PtCoO2(0001) (R-3m) deposited on In2Ge2O7(010) (C2/m)
functional: r2SCAN+rVV10
shortest distance across: 2.03 Å
interface dipole: 0.167 eV

BaBiO3(10-1) (C2/m) deposited on BaSnO3(110) (Pm-3m)
functional: r2SCAN+rVV10
work of separation: 2.54 J/m²
shortest distance across: 2.03 Å
interface dipole: -0.152 eV

R-3m CuCrO2(1-102) on P42/mnm MgH2(100)
functional: r2SCAN+rVV10
work of separation: 1.23 J/m²
shortest distance across: 1.69 Å
interface dipole: -0.0161 eV

HfZrO4(001) (P-1) [baddeleyite (001)]/HfO2(110) (Fm-3m) junction, lattice match 2
functional: r2SCAN+rVV10 with HSE06 band edges
valence offset (film less substrate): -0.749 eV
conduction offset (film less substrate): -0.813 eV

Cmmm Nb5B6(010) on F-43m AlAs(110)
functional: r2SCAN+rVV10 with HSE06 band edges
remark: this method failed a lab check: a barrier's change between two metals on one substrate
electron barrier: 0.993 eV
hole barrier: 0.987 eV

Cu4Al (P213), (110) surface
functional: r2SCAN meta-GGA
work function: 4.67 eV

CaSnO3(001)/Cu(111) interface
functional: r2SCAN+rVV10
remark: this method failed a lab check: a work of adhesion's change between two substrates
work of separation: 1.44 J/m²
work of adhesion (at most twice the metal's surface energy): 1.44 J/m²
contact angle: 103 degrees

Mo3Zr on a-ZrO2
functional: r2SCAN meta-GGA
remark: a learned potential made the glass; this method failed a lab check: effective work function on HfO₂
effective work function: 3.79 eV